First-principles data

rhombohedral Y8GaSe4S3 (R-3m), I_Se center (site 2 of 2), 6.25% I-doped by r2SCAN meta-GGA => near-Fermi-level density of states (DOS, window half-width ≈ 0.4 eV) 0.378 states/eV per atom
trigonal Ti6GeSi2 (P31m) by r2SCAN+SOC => near-Fermi-level density of states (DOS, window half-width ≈ 0.4 eV) 0.636 states/eV per atom
CdPtRh2O6 (Cmmm), S substituting for O (2-fold site), 1 in 24 by HSE06 hybrid DFT => near-Fermi-level density of states (DOS, window half-width ≈ 0.4 eV) 0.299 states/eV per atom
Y2PtAl6Ge4 (R-3m), Si substituting for Ge (7-fold site), 1 in 16 by r2SCAN meta-GGA => near-Fermi-level density of states (DOS, window half-width ≈ 0.4 eV) 0.212 states/eV per atom
tetragonal EuIrAl4Si2 (P4/mmm), Sr_Eu center, sublattice concentration 1/4 by HISS => near-Fermi-level density of states (DOS, window half-width ≈ 0.4 eV) 0.186 states/eV per atom, electron spin polarization in an energy window around EF 4.43 %, total spin moment per cell 20.92 Bohr magnetons, largest single-site spin moment (m_max) 6.951 Bohr magnetons
hexagonal Sr2NiCuSb2 (P-6m2) by HSE12s (remark: doubtful) => near-Fermi-level density of states (DOS, window half-width ≈ 0.4 eV) 0.230 states/eV per atom
Pd5Au (C2/m), neutral Au-on-Pd antisite (site 3 of 3), 36-atom cell by r2SCAN+SOC => near-Fermi-level density of states (DOS, window half-width ≈ 0.4 eV) 1.433 states/eV per atom
cubic ScCo4Zn (F-43m) by DFT (PBEsol) => near-Fermi-level density of states (DOS, window half-width ≈ 0.4 eV) 1.157 states/eV per atom, electron spin polarization in an energy window around EF -54.73 %, largest single-site spin moment (m_max) 1.202 Bohr magnetons